With DFT-r2SCAN, we obtain for Ba2Pd4ZnGa3 (P-4m2) a number of electrons in occupied 5p states per Ba atom of 5.9, an E_F-referenced center of mass of the occupied Ba 5p partial DOS of -13.46 eV, a number of electrons in occupied 4d states per Pd atom of 9.4, an E_F-referenced center of mass of the occupied Pd 4d partial DOS of -3.17 eV, a number of electrons in occupied 3d states per Zn atom of 10 and an E_F-referenced center of mass of the occupied Zn 3d partial DOS of -7.34 eV.